{"compound": "Si2H6(ads) → 2 SiH3(ads) on Mo(110) with 5.3 preadsorbed Cl atoms per nm²", "system": "surface cell area 1.12 nm²", "method": "RPBE//rev-vdW-DF2", "remark": "not checked against measurements; an adsorbate has partly split; it may split as it lands; the layer rearranges into a higher form than its reference, and a lower one may exist", "energy change of the surface reaction, each species adsorbed on its own [eV]": -0.73}
{"compound": "decomposition of surface-bound BOH to surface-bound OH and boron adatom on Ru(0001)", "method": "RPBE//rev-vdW-DF2", "remark": "not checked against measurements", "energy change of the surface reaction, each species adsorbed on its own [eV]": 1.32}
{"compound": "OH-terminated amorphous SiO2 (4.1 OH nm⁻²)", "system": "reaction O-H* + MoCl5 → O-MoCl4* + HCl at a full inhibitor layer of (3-aminopropyl)triethoxysilane (bound by APTES + H* → SiC7H18NO2* + C2H6O; 1.4 per nm²), less one molecule per cell,, 1.45 nm² supercell", "method": "HSE06-D3(BJ)//r²SCAN+rVV10", "remark": "not checked against measurements; one patch of a glass that a learned potential made; the separated products may be too high; the slab has a lower form", "net reaction energy with reactants and products at infinite separation [eV]": -0.64}